Simulation summary

Within r²SCAN, a (100) slab of ThBi2 (P4/nmm, no. 129) (film 4.5 angstroms in thickness) is found to have a density of states within about 0.2 eV of the Fermi level of 0.333 states/eV per atom. Within DFT-LDA, a (101) slab of ThCr2Si2-type BaCo2As2 (film 3.8 angstroms in thickness) is found to have a net moment of 0.35 μB per atom. Within r²SCAN, a (100) slab of Sc2Ni2Sn (P4/mbm, no. 127) (film 7.1 angstroms in thickness) is found to have a work function of 3.43 eV. A neutral vacancy on the tin sublattice in SnGe (P6_3mc, no. 186) (36-atom supercell) was studied in GGA-PBEsol, where its density of states within about 0.4 eV of the Fermi level equals 0.246 states/eV per atom. A (110) slab of MnSb4 (C2/m, no. 12) (film 3.9 angstroms in thickness) was studied in GGA-PBE, where its work function equals 4.33 eV. Within PET-OMat-S (machine-learned potential), the (0001) surface of β-Ge3N4 (P63/m) (6.2 Å film) is found to have a surface energy of 1.88 J/m². A (10-11) slab of CaAl2Si2-type BaCd2As2 (film 10.6 angstroms in thickness) was studied in r²SCAN, where its electron affinity equals 2.87 eV. Within PET-MAD-S 1.6+D3(BJ) (machine-learned potential), the (001) surface of ZrS2 (P21/c) (9.3 Å film) is found to have a surface energy of 1.09 J/m². Within r²SCAN, a slab model of the (110) surface of aluminum antimonide (AlSb) (roughly 9 Å in thickness, outermost Sb sites occupied by P) is found to have an electron affinity of 4.21 eV. Within PBE+D3(BJ), a freestanding sheet of W4S5Se3 (Cm, no. 8) (2 layers thick) (remark: doubtful) is found to have an ionization potential of 4.54 eV. A (11-20) slab of CuPt-ordered GaAlAs2 (film 4.0 angstroms in thickness) was studied in HSE06@PBE, where its computed band gap equals 2.47 eV. Within DFT-LDA, a (11-20) slab of In3NP2 (P3m1, no. 156) (film 7.9 angstroms in thickness) (remark: doubtful: it includes the strain energy of another functional's geometry) is found to have a surface energy of 0.64 J/m². MgHgSeTe (R3m, no. 160) was studied in r²SCAN, where its lattice constant a equals 4.460 Å and its lattice constant c equals 43.63 Å. A neutral tin antisite on the titanium site in half-Heusler titanium nickel tin (24-atom host supercell, chemical potentials taken from the elemental phases) was studied in GGA-PBE, where its defect formation energy equals 1.95 eV. Within r²SCAN, the (110) surface of NaI (Fm-3m) (9.1 Å film) is found to have an ionization potential of 5.96 eV. Experiment gives NaI (Fm-3m) an ionisation energy of 7.3 eV (photoemission threshold). A (010) slab of MgCd3O4 (Amm2, no. 38) (film 13.0 angstroms in thickness) was studied in optB88-vdW (remark: doubtful: it includes the strain energy of another functional's geometry), where its surface energy equals 1.01 J/m².